First-principles data

HfZr3O8 (C222), +0.75% biaxial strain in the (001) plane
functional: PBE
longest distance from Hf to its first shell of neighbours: 2.157 Å
strain normal to the (001) plane: -0.937 %

ordered Hf₀.₇₅Zr₀.₂₅Se₂ (C2/m), -1% biaxial strain in the (100) plane
functional: r2SCAN+D3(BJ)
longest distance from Hf to its first shell of neighbours: 2.657 Å
strain normal to the (100) plane: 0.444 %

ordered Hf₀.₅Ti₀.₅Si₂ (Amm2), -1.2% biaxial strain in the (010) plane
functional: PBE
longest distance from Hf to its first shell of neighbours: 2.995 Å
strain normal to the (010) plane: 0.853 %

HfO₇TiY₂ (Cm), +0.5% biaxial strain in the (100) plane
functional: PBEsol
longest distance from Hf to its first shell of neighbours: 1.995 Å
strain normal to the (100) plane: -0.497 %

Hf₂O₈VW (Cmmm), +2% biaxial strain in the (100) plane
functional: r²SCAN
longest distance from Hf to its first shell of neighbours: 2.147 Å
strain normal to the (100) plane: -0.722 %

HfNb4N5 (Immm), at 10 GPa
functional: PBEsol
longest distance from Hf to its first shell of neighbours: 2.162 Å
change in volume: -2.910 %

LiHfZr2 (Pmm2)
functional: PBEsol
longest distance from Hf to its first shell of neighbours: 3.219 Å

HfN₃NbTa (Imm2), at 16 GPa
functional: PBEsol
longest distance from Hf to its first shell of neighbours: 2.171 Å
change in volume: -4.583 %

HfTi3O8 (Cm), at 20 GPa
functional: PBE
longest distance from Hf to its first shell of neighbours: 2.471 Å
change in volume: -12.41 %

ordered Hf₁.₅Zr₀.₅N (Amm2), -3% biaxial strain in the (001) plane
functional: PBE
longest distance from Hf to its first shell of neighbours: 2.269 Å
strain normal to the (001) plane: 1.916 %

HfO₅W (Pmn2₁), at 2.5 GPa
functional: PBE
longest distance from Hf to its first shell of neighbours: 2.114 Å
change in volume: -1.512 %

ordered Hf₀.₅Ti₀.₅Si (Pmc2₁)
functional: PBEsol
longest distance from Hf to its first shell of neighbours: 2.839 Å

ordered Hf₀.₅Ti₀.₅O₂ (P2₁), +0.8% biaxial strain in the (001) plane
functional: PBEsol
longest distance from Hf to its first shell of neighbours: 2.201 Å
strain normal to the (001) plane: -0.632 %

CHf₆N₅ (C2/m), +0.8% uniaxial strain along [100]
functional: r²SCAN
longest distance from Hf to its first shell of neighbours: 2.328 Å
mean transverse strain: -0.147 %

CHfMoN (Pm), +1% biaxial strain in the (001) plane
functional: PBEsol
longest distance from Hf to its first shell of neighbours: 2.289 Å
strain normal to the (001) plane: -0.830 %

HfN₄Nb₂Ti (P2/m), -0.75% biaxial strain in the (001) plane
functional: r²SCAN
longest distance from Hf to its first shell of neighbours: 2.177 Å
strain normal to the (001) plane: 0.699 %

HfO₉Pb₃SnZr (Pm), +0.5% uniaxial strain along [100]
functional: PBEsol
longest distance from Hf to its first shell of neighbours: 2.189 Å
mean transverse strain: -0.124 %

Hf₂O₈TiV (Pm), +1.5% biaxial strain in the (010) plane
functional: PBEsol
longest distance from Hf to its first shell of neighbours: 2.177 Å
strain normal to the (010) plane: -1.177 %

ordered Ti₀.₅Hf₀.₅ (Pmm2), -1% uniaxial strain along [100]
functional: PBEsol
longest distance from Hf to its first shell of neighbours: 3.198 Å
mean transverse strain: 0.212 %

HfTiSe4 (Cmmm), +4.5% uniaxial strain along [100]
functional: r²SCAN
longest distance from Hf to its first shell of neighbours: 2.848 Å
mean transverse strain: -0.612 %

HfO₃Se₅Ti₃ (Pmm2), at 9 GPa
functional: PBEsol
longest distance from Hf to its first shell of neighbours: 1.975 Å
change in volume: -8.496 %

Hf₃O₈V (C2/m), +1% uniaxial strain along [010]
functional: PBEsol
longest distance from Hf to its first shell of neighbours: 2.109 Å
mean transverse strain: -0.343 %

HfO₆Pb₂Sn (Pmm2), +2% biaxial strain in the (010) plane
functional: r²SCAN
longest distance from Hf to its first shell of neighbours: 2.135 Å
strain normal to the (010) plane: -1.436 %

ordered Hf₀.₄Ti₀.₆N (Immm)
functional: r²SCAN
longest distance from Hf to its first shell of neighbours: 2.249 Å

ordered Hf₀.₂₅Ti₀.₇₅Si (Pm), -4.5% uniaxial strain along [100]
functional: PBEsol
longest distance from Hf to its first shell of neighbours: 2.785 Å
mean transverse strain: 1.198 %

Hf₂YZr (Pmm2)
functional: PBEsol
longest distance from Hf to its first shell of neighbours: 3.397 Å

ordered Hf₀.₆Zr₀.₄N (C2/m), +4.5% biaxial strain in the (001) plane
functional: PBE
longest distance from Hf to its first shell of neighbours: 2.372 Å
strain normal to the (001) plane: -2.592 %

Hf₂NbO₈Ti (Pmmm), -2.4% biaxial strain in the (100) plane
functional: PBEsol
longest distance from Hf to its first shell of neighbours: 2.071 Å
strain normal to the (100) plane: 1.921 %

Hf2TiMoSi2 (P21/m), +1.2% biaxial strain in the (010) plane
functional: PBE
longest distance from Hf to its first shell of neighbours: 3.113 Å
strain normal to the (010) plane: -1.285 %

GeHfTe₄ (Cmc2₁), -0.75% biaxial strain in the (010) plane
functional: PBE+D3(BJ)
longest distance from Hf to its first shell of neighbours: 3.005 Å
strain normal to the (010) plane: 0.693 %

HfSe₃SnTe (Cm), +2% biaxial strain in the (100) plane
functional: PBE+D3(BJ)
longest distance from Hf to its first shell of neighbours: 2.966 Å
strain normal to the (100) plane: -2.180 %

Hf4ZrO10 (C2/m), at 5 GPa
functional: PBEsol
longest distance from Hf to its first shell of neighbours: 2.168 Å
change in volume: -1.775 %